According to PBEsol ΔSCF on HSE06 geometries, an In atom (bonded to 5 O at 2.00 to 2.43 Å; 2.1 Å from the defect's centre; 1.1 Å into the amorphous InGaZnO4 from the interface) at an O vacancy (charge +2; 0.4 Å into the amorphous Al2O3 from the interface) in a stack of amorphous Al2O3 on amorphous InGaZnO4 (remark: atoms' shifts narrowly missed their lab check; one small model of the interface; includes a wider rearrangement of the stack; atoms move off their sites) has an E<sub>B</sub> − ⟨E<sub>B</sub>⟩ for In 3d (average taken inside the amorphous InGaZnO<sub>4</sub> without the defect) of 0.63 eV, an In 3d ΔBE (initial-state part, ref. mean BE inside a-InGaZnO<sub>4</sub> without the defect) of 0.53 eV and a final-state relaxation component of the indium 3d photoemission shift from the average line inside the amorphous InGaZnO<sub>4</sub> before the defect is introduced of 0.10 eV.
According to harmonic transition-state theory on rev-vdW-DF2, CH<sub>4</sub>* → CH<sub>3</sub>* + H* on the Si-terminated Mo<sub>5</sub>Si<sub>3</sub>(110) surface (remark: this method missed its lab check on barriers) has a base-10 logarithm of the forward reaction rate constant in s⁻¹ at 200 °C of -0.3, a base-10 logarithm of the forward reaction rate constant in s⁻¹ at 300 °C of 1.3, a base-10 logarithm of the forward reaction rate constant in s⁻¹ at 400 °C of 2.5, a log10 of the site-normalized backward rate constant in s⁻¹ at unit coverages, 300 °C of 1.5 and a log10 γ at 300 °C, γ = reaction probability per gas-surface collision of -9.9.
According to rev-vdW-DF2, SiH<sub>2</sub>I<sub>2</sub> over W(110) half covered by a (2×1) O adlayer in threefold hollows (coverage 0.88 per nm², reacted: split into SiH2I (on W) and I (on W), 1 I-Si bond opened) (remark: not checked against measurements; other products may be lower) has an adsorption energy of the reacted state relative to the gas-phase molecule (negative if exothermic) of -2.28 eV.
According to PBEsol, Ni substituting for Ru at the Σ3 (111)[1-10] symmetric tilt grain boundary in CsCl-type RuAl (1.62 solute atoms per nm²) (remark: not checked against measurements; the solute's site lies off the boundary plane) has a segregation energy relative to the equivalent site in bulk RuAl (negative if bound), most stable site of 0.09 eV.
At the ωB97M-V//ωB97X-D3(BJ) level, the gas-phase ligand exchange Rh(acac)(cod) + Si2H6 → RhH(cod) + CH3C(O)CHC(CH3)OSiH2SiH3 (acac: acetylacetonate, cod: 1,5-cyclooctadiene) shows an Eckart transmission coefficient for the highest-energy transition state at 100 °C of 1, an Eckart transmission coefficient for the highest-energy transition state at 200 °C of 1, an Eckart transmission coefficient for the highest-energy transition state at 300 °C of 1 and an Eckart transmission coefficient for the highest-energy transition state at 400 °C of 1.
According to PBEsol ΔSCF on r²SCAN+rVV10 geometries, a C atom (in a molecule with no bond to the surface; bonded to H and 2 C; one of 5 alike) of intact adsorbed PhSH on a-SiO<sub>2</sub> (4.1 Si-CH<sub>3</sub>/nm²) (coverage 0.69 per nm²) (remark: its lab check passed, but had no case like this; one small patch, and a learned potential made the glass) has a binding energy E<sub>b</sub> of the carbon 1s level with respect to the vacuum level of the surface without adsorbates (calibrated to one measured line) of 289.18 eV.
According to RPBE + defect scattering theory, vanadium on the aluminum site in Al<sub>3</sub>V (space group I4/mmm) (the 4d Al site, D022 structure) (remark: not checked against measurements; only the initial slope, as a whole at.% may add far less; may not be converged with the cell's size; it's magnetic in only some functionals) has a Tr(Δρ<sub>0</sub>)/(3c) (c → 0) of 107 μΩ cm per at.%.
At the HSE06 ΔSCF on r²SCAN geometries level, the nearest metal to an H on metal at interstitial H (charge -1) in amorphous In-Ga oxide (In:Ga = 1:1) (remark: not checked against measurements; a learned potential made the glass; without the cell's charged background, about 0.2 eV higher per unit of positive charge; some sites include a lasting rearrangement of the glass; most sites probably have a lower form) shows a site-averaged Ga 2p CLS (10 Ga sites, site BE minus mean Ga BE in the defect-free film) of -0.32 eV, a minimum Ga 2p core-level binding-energy shift over 10 Ga sites (relative to the Ga mean in the defect-free film) of -0.66 eV, a ΔBE(Ga 2p) relative to the Ga mean in the defect-free film (max of 10 Ga sites) of -0.07 eV, an average Ga 2p binding energy of the 4 sites bonded to 3 O and 1 H minus the average for Ga in the defect-free film of -0.23 eV, an average Ga 2p binding energy of the 5 sites bonded to 4 O and 1 H minus the average for Ga in the defect-free film of -0.38 eV and a site-averaged In 3d CLS (6 In sites, site BE minus mean In BE in the defect-free film) of -0.26 eV.
According to r²SCAN+rVV10, a surface Ni atom (bonded to 6 Al and 4 Ni, and to Cl of the adsorbate; 0.2 Å below the adsorbate-free surface's top heavy atom; one of 2 alike) beside reacted SiHCl3 (split into Cl2HSi (on Ni) and Cl (on Al and Ni)) on clean NiAl(110) slab (coverage 1.08 per nm²) (remark: other products may be lower) has a shortest Ni–Al bond length of 2.38 Å, a length of the longest nickel–aluminum bond of 2.60 Å, a shortest Ni–Ni bond length of 2.77 Å, a longest Ni–Ni bond of 2.87 Å and a Ni–Cl bond length to the adsorbate of 2.52 Å.
According to B3LYP-D4/C-PCM, the second transition state in the aqueous cleavage of the Si-Si bond of Si(GeH3)2(OH)-SiH3 (a cluster model of SiGe) by water (3 further explicit waters, in pure water, direct path with no adduct; at this point: H transfer) has a Si–Si(leaving group) distance of 4.027 Å and a magnitude of the imaginary wavenumber of 824 cm^-1.
According to LAK ΔSCF on r²SCAN geometries, an O atom (of a hydroxyl; neighbours Zn at 2.00 Å (which has 4 O), In at 2.13 Å (6 O), In at 2.22 Å (6 O); H at 1.026 Å; 1.03 Å from the defect) at interstitial H (charge +1; as a hydroxyl; nearest metals Zn at 2.2 Å, Zn at 2.6 Å, In at 2.6 Å, In at 2.7 Å and In at 2.8 Å) in a-InGaZnO (In:Ga:Zn = 4:2:3) (remark: a learned potential made the glass; without the cell's charged background, about 0.2 eV higher per unit of positive charge) has an E<sub>B</sub>(O 1s) − ⟨E<sub>B</sub>(O 1s, defect-free film)⟩ of 1.38 eV.
According to ωB97X-D3(BJ), gaseous SeCl(OEt) (name: chloro(ethoxo)selenium) has a selenium–chlorine distance of 2.162 Å, a selenium–oxygen distance of 1.759 Å and an angle subtended at Se by Cl and O of 100 °.